First-principles data

With rev-vdW-DF2, we obtain for CH2/Ru(0001) (methylcyclopentadienyl precoverage 1.9 nm⁻²) (1.59 nm² surface supercell) (remark: this method missed its lab check on clean surfaces; the clean surface's cell may differ in width) a change in adsorption energy relative to the clean surface (positive = weaker binding) of 0.10 eV.